Computed values

[DFT (PBEsol)] Ni3Al (space group Pm-3m, No. 221), anti-site disordering, chemical long-range order 0.90 (1 ordered, 0 random), spin-polarized from a ferromagnetic start: typical Al–Al nearest-neighbor distance = 3.43 Å, typical separation of Al from its nearest Ni neighbour = 2.46 Å, typical Ni–Ni nearest-neighbor distance = 2.46 Å